Computed values

[r²SCAN] CaAu4Zn2Ga (space group R-3m): 5d orbital population per Au atom (occupied states) = 9.7, EF-referenced center of mass of the occupied Au 5d partial DOS = -4.91 eV, 3d orbital population per Zn atom (occupied states) = 10, EF-referenced center of mass of the occupied Zn 3d partial DOS = -7.65 eV, 4s orbital population per Ga atom (occupied states) = 1.5, EF-referenced center of mass of the occupied Ga 4s partial DOS = -6.72 eV
[r²SCAN] Rb₂MoAs₂O₉ (space group P1̄): 4p orbital population per Rb atom (occupied states) = 6.0, VBM-referenced center of mass of the occupied Rb 4p partial DOS = -7.91 eV, 4d orbital population per Mo atom (occupied states) = 3.4, VBM-referenced center of mass of the occupied Mo 4d partial DOS = -3.84 eV, 4s orbital population per As atom (occupied states) = 0.5, VBM-referenced center of mass of the occupied As 4s partial DOS = -8.17 eV
[r2SCAN+rVV10] strontium zirconium selenide (SrZrSe₃) (space group Pnma): 4d orbital population per Zr atom (occupied states) = 2.6, 4p orbital population per Se atom (occupied states) = 4.9, VBM-referenced center of mass of the occupied Se 4p partial DOS = -2.60 eV
[r²SCAN] La₄PdGe₂ (space group I4̄2d): 4s orbital population per Ge atom (occupied states) = 1.4, EF-referenced center of mass of the occupied Ge 4s partial DOS = -7.79 eV, 4p orbital population per Ge atom (occupied states) = 3.0, EF-referenced center of mass of the occupied Ge 4p partial DOS = -1.57 eV
[r²SCAN] Pd2Pt5In (space group Pbam): 4d orbital population per Pd atom (occupied states) = 9.3, EF-referenced center of mass of the occupied Pd 4d partial DOS = -2.79 eV, 5d orbital population per Pt atom (occupied states) = 9.0, EF-referenced center of mass of the occupied Pt 5d partial DOS = -3.06 eV, 5s orbital population per In atom (occupied states) = 1.1, EF-referenced center of mass of the occupied In 5s partial DOS = -6.88 eV
[r2SCAN+rVV10] C₁₀H₁₄ClNO₃ (space group P2₁): 2p orbital population per C atom (occupied states) = 2.7, VBM-referenced center of mass of the occupied C 2p partial DOS = -5.28 eV, 1s orbital population per H atom (occupied states) = 0.6, VBM-referenced center of mass of the occupied H 1s partial DOS = -6.29 eV, 2p orbital population per O atom (occupied states) = 4.5, VBM-referenced center of mass of the occupied O 2p partial DOS = -4.81 eV
[r²SCAN] Y₃RuO₇ (space group C222₁): 4d orbital population per Y atom (occupied states) = 1.1, VBM-referenced center of mass of the occupied Y 4d partial DOS = -2.76 eV, 4d orbital population per Ru atom (occupied states) = 5.5, VBM-referenced center of mass of the occupied Ru 4d partial DOS = -4.08 eV, 2p orbital population per O atom (occupied states) = 4.9, VBM-referenced center of mass of the occupied O 2p partial DOS = -2.41 eV
[r²SCAN] NaEuBO₃ (space group C2/m): 5d orbital population per Eu atom (occupied states) = 0.8, VBM-referenced center of mass of the occupied Eu 5d partial DOS = -6.44 eV, 4f orbital population per Eu atom (occupied states) = 7.0, VBM-referenced center of mass of the occupied Eu 4f partial DOS = -0.20 eV, 2p orbital population per B atom (occupied states) = 1.1, VBM-referenced center of mass of the occupied B 2p partial DOS = -8.09 eV
[r²SCAN] Ca2InO3F (space group P4/nmm): 2p orbital population per F atom (occupied states) = 5.8, VBM-referenced center of mass of the occupied F 2p partial DOS = -4.12 eV
[r2SCAN+rVV10] CsAuPaS₃ (space group Cmcm): 5p orbital population per Cs atom (occupied states) = 6.0, VBM-referenced center of mass of the occupied Cs 5p partial DOS = -9.44 eV, 5d orbital population per Au atom (occupied states) = 9.5, VBM-referenced center of mass of the occupied Au 5d partial DOS = -4.87 eV, 6d orbital population per Pa atom (occupied states) = 2.5, 5f orbital population per Pa atom (occupied states) = 1.9
[r²SCAN] Rb₄SrF₆ (space group R3̄c): 4p orbital population per Rb atom (occupied states) = 6.0, VBM-referenced center of mass of the occupied Rb 4p partial DOS = -7.26 eV, 2p orbital population per F atom (occupied states) = 5.8, VBM-referenced center of mass of the occupied F 2p partial DOS = -0.40 eV
[r2SCAN+rVV10] BaCa₃Pt (space group P1̄): 5p orbital population per Ba atom (occupied states) = 6.0, EF-referenced center of mass of the occupied Ba 5p partial DOS = -14.31 eV, 5d orbital population per Pt atom (occupied states) = 9.5, EF-referenced center of mass of the occupied Pt 5d partial DOS = -3.27 eV
[r²SCAN] ScCoAl (space group Pnma): 3d orbital population per Sc atom (occupied states) = 1.9, EF-referenced center of mass of the occupied Sc 3d partial DOS = -1.91 eV, 3d orbital population per Co atom (occupied states) = 8.0, EF-referenced center of mass of the occupied Co 3d partial DOS = -1.65 eV, 3p orbital population per Al atom (occupied states) = 2.5, EF-referenced center of mass of the occupied Al 3p partial DOS = -2.98 eV
[r²SCAN] Y₃Au₂In₉ (space group Immm): 5p orbital population per In atom (occupied states) = 2.2, EF-referenced center of mass of the occupied In 5p partial DOS = -3.45 eV
[r²SCAN] Sc₄RhPd₂Ag (space group R3̄m): 3d orbital population per Sc atom (occupied states) = 1.8, EF-referenced center of mass of the occupied Sc 3d partial DOS = -2.30 eV, 4d orbital population per Rh atom (occupied states) = 8.4, EF-referenced center of mass of the occupied Rh 4d partial DOS = -2.78 eV, 4d orbital population per Pd atom (occupied states) = 9.3, EF-referenced center of mass of the occupied Pd 4d partial DOS = -3.67 eV
[r²SCAN] TbNiC₂ (space group Amm2): 5d orbital population per Tb atom (occupied states) = 2.0, EF-referenced center of mass of the occupied Tb 5d partial DOS = -4.09 eV, 3d orbital population per Ni atom (occupied states) = 8.7, EF-referenced center of mass of the occupied Ni 3d partial DOS = -2.89 eV, 2p orbital population per C atom (occupied states) = 3.3, EF-referenced center of mass of the occupied C 2p partial DOS = -5.64 eV